[DFT (LDA)] WHfVO6 (space group P2): net moment = 0.07 μB per atom